When a (101)-oriented tetragonal Be2P2Sr surface (I4/mmm, tetragonal) (thickness t = 10.5 Å) is calculated with DFT (PBEsol), the E_vac − E_VBM is 4.9 eV.
When hexagonal AlSb2Y6 (P-62m, hexagonal) is calculated with HSEsol, the electronic DOS in a window of about ±0.2 eV centered on the Fermi energy is 0.841 states/eV per atom.
When a (11-20)-oriented trigonal MgN2Zn2 surface (P-3m1, trigonal) (thickness t = 8.3 Å) is calculated with r2SCAN meta-GGA, the calculated VBM–CBM gap is 0.4 eV.
When MgNi2Sb (Fm-3m) is calculated with r2SCAN meta-GGA, the electronic DOS in a window of about ±0.2 eV centered on the Fermi energy is 0.404 states/eV per atom and the average electron speed at the Fermi level is 6.566 10⁵ m/s.
When monoclinic Hg2Se3Zn (Cm, monoclinic) is calculated with PET-OMat-S+D3(BJ) (machine-learned potential), the bulk modulus is 52 GPa.
When the point defect V_O[0] (next to 1 In and 2 Sn) in monoclinic Ga2In2O8Sn (C2/m, monoclinic) (cell size N_atoms = 39) is calculated with HSE06 hybrid DFT, the calculated largest eigenvalue gap in the neighborhood of the Fermi level is 2.673 eV and the calculated HOMO-LUMO energy gap ΔEHL is 2.673 eV.
When Cu3Al (Immm) is calculated with HSE06 hybrid DFT, the calculated VBM–CBM gap is 0.0 eV.
Experimentally, USb (Fm-3m) has an ordered moment of 2.82 μB (NaCl type, for U, extrapolated to 0 K, neutron diffraction). We ran rMS-RPBEl on rock-salt uranium monoantimonide and found that its electronic DOS in a window of about ±0.2 eV centered on the Fermi energy is 3.170 states/eV per atom, its average electron speed at the Fermi level is 0.966 10⁵ m/s, its spin polarization near EF is 86.98 % and its maximum atom-resolved spin moment is 2.400 μB.
We ran HSE06 hybrid DFT on monoclinic C4Hf8N3 (C2/m, monoclinic) and found that its electronic DOS in a window of about ±0.4 eV centered on the Fermi energy is 0.199 states/eV per atom.
We ran PET-OMAD-S (machine-learned potential) on Ta3Nb2Au (P4/mmm) and found that its formation enthalpy is 0.0 eV atom⁻¹.
We ran r2SCAN meta-GGA on rhombohedral BaCuIrRh (R3m, rhombohedral) and found that its atomic volume is 23 Å³ per atom.
We ran HSE06 hybrid DFT on monoclinic PbSn4Te5 (C2/m, monoclinic) and found that its calculated largest eigenvalue gap in the neighborhood of the Fermi level is 0.410 eV and its calculated HOMO-LUMO energy gap ΔEHL is 0.410 eV.
In experiments on IrAsS (pyrite-type derivative), the density is 10.23 g/cm³ (298 K, X-ray density). When irarsite (IrAsS) (P213) is calculated with HSE06 hybrid DFT, the ρ is 10.28 g/cm^3, the mean NN distance is 2.330 Å, the unit-cell edge length a is 5.781 Å and the mean bond length at the As site for 4-fold coordination is 2.400 Å.
When a neutral Ba-on-Ca antisite in BaCaSb (P4/nmm) (24-atom cell) is calculated with HSE06 hybrid DFT, the electronic DOS in a window of about ±0.4 eV centered on the Fermi energy is 1.033 states/eV per atom.
We ran DFT-LDA on a (11-20)-oriented rhombohedral As4CdIn4Se surface (R3m, rhombohedral) (thickness t = 6.5 Å) and found that its calculated minimum vertical band gap is 0.767 eV.
When a (100)-oriented tetragonal Ge3RhSr surface (I4mm, tetragonal) (thickness t = 8.8 Å) is calculated with HSE06 hybrid DFT (remark: doubtful: it includes the strain energy of another functional's geometry), the γ_surf is 0.9 J/m^2.
When a (0001)-oriented hexagonal tricopper silicide surface (P6_3/mmc, hexagonal) (thickness t = 6.1 Å) is calculated with SevenNet-0 (machine-learned potential), the γ_surf is 0.9 J/m^2.
When a (100)-oriented tetragonal neptunium surface (P4/nmm, tetragonal) (thickness t = 11.4 Å) is calculated with HSE06 hybrid DFT (remark: doubtful: it includes the strain energy of another functional's geometry), the γ_surf is 1.6 J/m^2.
We ran N12 on the point defect V_Sn[0] (site 2 of 3) in monoclinic ordered Sn0.1875Ge0.8125 (Cm, monoclinic) (Sn-rich environment, 32 atoms per supercell) (remark: doubtful: it includes the strain energy of another functional's geometry) and found that its E_form is 1.6 eV.
We ran DFT (PBEsol) on the point defect V_In[0] (site 1 of 3) in orthorhombic BiIn5Mg2 (Pbam, orthorhombic) (32-atom cell, chemical potentials of the pure elements) and found that its E_form is 0.4 eV.
We ran PET-OMat-S (machine-learned potential) on Pt substituting for Ni in Ir4NiCuGa2 (P4/mmm) (1 in 4) and found that its substitution energy E_sub is 0.7 eV.
We ran BEEF-vdW on the point defect Te_i[0] in trigonal CdGeO6Te (P312, trigonal) (cell size N_atoms = 27) and found that its calculated largest eigenvalue gap in the neighborhood of the Fermi level is 1.685 eV and its calculated HOMO-LUMO energy gap ΔEHL is 1.685 eV.
We ran HSE12s+SOC on a (100)-oriented orthorhombic La2Ni2Zn surface (Immm, orthorhombic) (thickness t = 8.6 Å) (remark: doubtful: it includes the strain energy of another functional's geometry) and found that its γ_surf is 1.0 J/m^2.
We ran SG4 on a (11-20)-oriented rhombohedral LaPSZn surface (R-3m, rhombohedral) (thickness t = 10.8 Å) and found that its E_vac − E_VBM is 4.1 eV.
We ran HSE06 hybrid DFT on Mn substituting for Ir (site 3 of 3) in Ca2Ir4NiP3 (P-4m2) (1 in 12) (remark: doubtful: it includes the strain energy of another functional's geometry) and found that its substitution energy E_sub is 0.4 eV.
When the (010) surface of TaRh6Pt5 (Cmmm) (11.6 Å film) is calculated with DFT-LDA (remark: doubtful: it includes the strain energy of another functional's geometry), the γ_surf is 2.7 J/m^2.
When the point defect Pb_Sr[0] in monoclinic Cl2O2Pb2Sr (C2/m, monoclinic) (cell size N_atoms = 28) is calculated with DFT (PBEsol), the calculated largest eigenvalue gap in the neighborhood of the Fermi level is 2.080 eV and the calculated HOMO-LUMO energy gap ΔEHL is 2.080 eV.
When monoclinic Ge3SbTe5Tl (Cm, monoclinic) is calculated with r2SCAN meta-GGA, the unit-cell edge length a is 7.417 Å, the unit-cell edge length b is 4.280 Å and the lattice parameter c is 19.21 Å.
We ran DFT (PBEsol) on the point defect Au_Cu in hexagonal Ba4CuMg2Rh (P-6m2, hexagonal) (sublattice concentration 1/4) and found that its substitution energy E_sub is -1.6 eV.
We ran r2SCAN meta-GGA on monoclinic Pd7Sc3 (C2/m, monoclinic) and found that its atomic volume is 16 Å³ per atom.
We ran r2SCAN meta-GGA on tetragonal C2Hf3N2Ti (P4/mmm, tetragonal) and found that its unit-cell edge length a is 4.539 Å and its lattice parameter c is 4.498 Å.
We ran HSE06 hybrid DFT on orthorhombic Cu2NiPd7 (Amm2, orthorhombic) and found that its calculated VBM–CBM gap is 0.0 eV.